First-principles data

Calculations on Ca₅BiP₂ (space group I4/mcm) with r2SCAN+rVV10 yield a Bi 6s electron count per atom (filled states) of 1.8, an occupied Bi 6s band centre relative to the VBM of -10.51 eV, a Bi 6p electron count per atom (filled states) of 4.9, an occupied Bi 6p band centre relative to the VBM of -1.93 eV, a P 3p electron count per atom (filled states) of 5.0 and an occupied P 3p band centre relative to the VBM of -2.13 eV.